According to PBEsol on HSE06 geometries, a C dopant on an O site (C_O) in B1 MgO (charge +3, spin 1/2, about Cs symmetry, nucleus: Mg with 5 O at 1.88 to 2.32 Å and 1 C at 1.97 Å, 1.97 Å from the atom with the most spin) (remark: this charge is never the stable one) has a CQ(²⁵Mg) of 9.29 MHz and a spin density integrated over the atom's Voronoi cell of 0.063 electrons.

According to r2SCAN+rVV10, one CH4 molecule in borophosphosilicate glass with three B and two P to 14 Si (modelled as Si28B6P4O75) (at one cell's lowest site, centred 2.97 Å from the nearest atom of the undisturbed glass, closest contact H to O 2.52 Å, at rest) (remark: the glass is a bond-switching model) has a 13th highest harmonic vibrational wavenumber of the guest in the rigid glass of 150 cm^-1, a 14th highest harmonic vibrational wavenumber of the guest in the rigid glass of 110 cm^-1 and a 15th highest harmonic vibrational wavenumber of the guest in the rigid glass of 80 cm^-1.

According to r2SCAN meta-GGA, a C interstitial (Cᵢ) in cubic Sc₂O₃ has a nearest-neighbour C–O distance, charge state +4 of 1.28 Å and a nearest-neighbour C–O distance, charge state +1 of 1.39 Å.

At the r2SCAN+rVV10 level, a 3-atom In cluster on monolayer MoS2 (lowest heaped or upright form) (remark: the heaped form may be barely stable, or a saddle) shows a shortest In-In bond length in the cluster of 2.96 Å, a shortest bond length to surface S of 2.80 Å, a cluster net charge from Bader analysis of 0.67 e, a Σm_Hirshfeld over the cluster atoms (spin only) of 1.9 Bohr magnetons and an adhesion energy from a single-point free-cluster reference at the supported geometry (positive if bound) of 1.10 eV.

At the r2SCAN ΔSCF on r2SCAN+rVV10 geometries level, a C atom (in C2H5; bonded to 3 H and C, and to Co of the surface) of reacted AlEt3 (split into C4H10Al (on Co) and C2H5 (on Co)) on pristine cobalt (0001) substrate (adsorbate coverage of 1.19 per nm²) (remark: its lab check passed, but had no case like this; other products may be lower) shows a binding energy of the C 1s photoemission line (zero at the Fermi level, calibrated using one measured line) of 284.74 eV.

In the lab, PdSb2 (Pa-3) shows a = 6.458 Å (pyrite, 298 K). According to r2SCAN meta-GGA, cubic PdSb₂ in Pa3̄ has a cell parameter a of 6.524 Å.

According to rev-vdW-DF2//r2SCAN+rVV10, 3-hexyne adsorbed on amorphous Si2N2O with 1.7 NH2, 3.4 OH and 3.4 NH per nm² (intact molecule, surface coverage 0.85 nm^-2) (remark: not checked against measurements; one small patch, and a learned potential made the glass; the surface is metastable, as it has a lower form) has an Ead (negative values indicate attraction to the surface) of -0.66 eV.

According to rev-vdW-DF2, gaseous Zn(C11H22N2OPS)2 (C11H22N2OPS has SMILES CC(C)P([S-])(=NC(=O)N1CCCC1)C(C)C) (from the crystal with space group P-1, 2 formula units per primitive cell) has a dipole moment of 3.76 D, a lowest harmonic vibrational wavenumber of 6 cm^-1, a mean distance between bonded zinc and oxygen atoms of 1.976 Å and a mean distance between bonded zinc and sulfur atoms of 2.306 Å.

At the BEEF-vdW on rev-vdW-DF2 geometries level, an ordered monolayer of the phosphonic acid C18H39O3P (R-PO(OH)2 → RPO3H* + ½ H2, R = octadecyl) on pristine (100) facet of Cu (packing density 5.26 molecules/nm², 2 per supercell) (remark: not checked against measurements) shows a bare-substrate work function of 4.74 eV.

According to PBE0-D3(BJ)//ωB97X-D3(BJ), the homogeneous gas-phase protolytic reaction between SiH₄ and HI producing SiH₃I and H₂ (remark: the same calculation in ωB97M-V missed its lab check on activation energies) has a ΔH‡(298 K) relative to separated reactants on the singlet surface of 137.4 kJ mol⁻¹.

At the binary-encounter-Bethe (BEB) theory on Hartree-Fock orbitals with an ωB97M-V threshold level, gaseous nPrOH (name: 1-propanol) (remark: not checked against measurements) shows an incident electron energy at maximum ionization cross section of 81 eV.

According to detailed balance with unit sticking on optB88-vdW//rev-vdW-DF2, EtCpH adsorbed on the Ir(111) surface (EtCpH: 1-ethylcyclopentadiene) (remark: the same calculation in rev-vdW-DF2 missed its lab check on binding energies) has a common logarithm of the desorption rate coefficient k_des in s⁻¹ at 200 °C of -6.4, a common logarithm of the desorption rate coefficient k_des in s⁻¹ at 300 °C of -1.9 and a common logarithm of the desorption rate coefficient k_des in s⁻¹ at 400 °C of 1.2.

According to r2SCAN meta-GGA, a Zn atom (bonded to 4 O at 1.95 to 2.04 Å) in a-InGaZnO₄ model prepared by cooling at 270 K/ps (melt-quench model no. 1, without defects) (remark: such values missed their lab check; a learned potential made the glass) has a C_Q(⁶⁷Zn) of 12.7 MHz and an EFG asymmetry parameter η of 0.85.

According to r2SCAN with HSE06 band edges, a Hf dopant on a Ga site (Hf_Ga) in CuAu-I Ga₀.₅Al₀.₅As (alloy with ordered site occupancies, growth conditions best suited to forming the defect, μ_Hf − μ_Hf(elemental) = -2.08 eV, μ_Ga − μ_Ga(elemental) = -0.68 eV) (remark: not checked against measurements) has an E_f(q = +1, EF = E_VBM) of 1.01 eV, an E_f(q = 0, EF = E_VBM) of 2.46 eV, an E_f(q = -1, EF = E_VBM) of 4.60 eV, an E_f(q = -2, EF = E_VBM) of 6.78 eV and an E_form (EF at midgap) of 1.94 eV.

At the RPBE//rev-vdW-DF2 level, the reaction HCOOH* → CHOH* + O* on Mo(110) precovered with 10.7 O per nm² (1.12 nm² cell) (remark: not checked against measurements; the layer rearranges into a lower form than its reference; the layer has a lower arrangement that the search missed) shows a reaction energy relative to isolated adsorbed species, without coadsorbate interactions of -0.74 eV.

According to harmonic transition-state theory on rev-vdW-DF2, the decomposition of surface-bound CHCHCHCHCCHC to surface-bound CCHCHCHCCHC and hydrogen adatom on Rh(111) (remark: this method missed its lab check on barriers) has a log10 of the rate constant of the forward reaction in s⁻¹ at 200 °C of 9.6, a log10 of the rate constant of the forward reaction in s⁻¹ at 300 °C of 10.3, a log10 of the rate constant of the forward reaction in s⁻¹ at 400 °C of 10.8 and a log10 of the reverse rate constant in s⁻¹ at 300 °C, per site at unit coverages of 7.8.

At the transition-state theory on rev-vdW-DF2//r2SCAN+rVV10 level, the reaction BuPO3H2 → O2P(OH)Bu* + H* (by O-H scission; BuPO3H2 = butylphosphonic acid) on clean TiSi₂(001) with the C54 structure (supercell area 1.57 nm², p_gas = 10 Pa) (remark: this method missed its lab check on sticking probabilities; other bonds change too; the slab has a lower form) shows a log10 of the rate constant of the reverse reaction in s⁻¹ at 250 °C of 8.3.

At the CCSD(T)//ωB97X-D3(BJ) level, the gas-phase dissociative ionization e⁻ + MnI → Mn⁺ + I + 2 e⁻ (remark: not checked against measurements; includes a large, rough spin-orbit shift) shows a thermochemical threshold at 0 K of 9.55 eV.

According to a collision-limit estimate on ωB97M(2)//PBE0-D3(BJ), the gas-phase reaction InH2Ph → InH2 + Ph (remark: not checked against measurements) has an upper-limit estimate of log10(k∞ / s⁻¹) at T = 200 °C of -17.2, an upper-limit estimate of log10(k∞ / s⁻¹) at T = 300 °C of -11.0 and an upper-limit estimate of log10(k∞ / s⁻¹) at T = 400 °C of -6.7.

According to DD-RSH-CAM, a Ru dopant on a Cd site (Ru_Cd) in wurtzite CdSe in P6₃mc (remark: spin-orbit coupling matters here, and is left out; less sure for a partly filled d or f shell) has a (+/0) thermodynamic transition level above the valence band edge of 0.71 eV and a (+/0) thermodynamic transition level below the conduction band edge of 1.39 eV.

At the HSE06-D3(BJ)//r2SCAN+rVV10 level, the etch step F(g) → F (on the site's own Ge), with the surface's Si-Si and Ge-F parted (the first reaction of F• near the Ge-Si back bond of (*Si)GeF3; once the site has reacted with 2 F2; Ge in place of the reacting Si atom) on Si(100)-(2×1) slab fully F-capped at the dimers, one F per dimer atom (in-plane supercell area: 1.18 nm2) (remark: not checked against measurements) shows a reaction energy referenced to the separated reactants of -3.35 eV.

According to ωB97M-V/SMD//B3LYP-D4 with 12 explicit outer waters and a learned potential's vibrations, the aqueous conversion of C2H5O7P2³⁻ (singlet, closed by a hydrogen bond from an acidic OH to another of its oxygens, protonated at alcohol O and phosphoryl O) to C2H5O7P2³⁻ (singlet, protonated at alcohol O and phosphoryl O) (ligand, in any protonation state: 1-hydroxyethane-1,1-diphosphonate) (remark: not checked against measurements; unsure by about 10 kJ/mol) has a standard free energy change ΔG° at 25 °C of 17.0 kJ mol⁻¹.

At the r2SCAN meta-GGA level, an H atom (of a hydroxyl; nearest O at 1.028 and 1.52 Å; its O has Ga at 1.85 Å (which has 4 O), Ga at 1.88 Å (4 O)) at interstitial H (charge +1; as a hydroxyl; nearest metals Ga at 2.4 Å, Ga at 2.5 Å, Ga at 2.5 Å, Zn at 2.6 Å and Zn at 2.7 Å) in amorphous gallium zinc oxide with an atomic Ga:Zn ratio of 1:1 (remark: such values missed their lab check, which had only other elements; a learned potential made the glass) shows a nuclear quadrupole coupling constant C_Q of ²H of 0.137 MHz and an EFG asymmetry parameter η of 0.17.

At the transition-state theory on ωB97M-V//r2SCAN+rVV10 level, the reaction O-H* + HfCl4 → O-HfCl3* + HCl at a full inhibitor layer of trimethoxy(phenyl)silane (bound by SiPh(OMe)3 + H* → SiC8H11O2* + CH4O; 2.1 per nm²), less one molecule per cell, on a-SiO₂ (4.1 OH/nm²) (supercell area 1.45 nm², p_gas = 10 Pa) (remark: not checked against measurements; one patch of a glass that a learned potential made; the reference layer relaxed to a lower form; the slab has a lower form; with estimated vibrations) shows a common logarithm of the net per-site reaction rate in s⁻¹ at 150 °C, competition from other reactions ignored of 4.1, a common logarithm of the net per-site reaction rate in s⁻¹ at 250 °C, competition from other reactions ignored of 4.1 and a common logarithm of the net per-site reaction rate in s⁻¹ at 350 °C, competition from other reactions ignored of 4.1.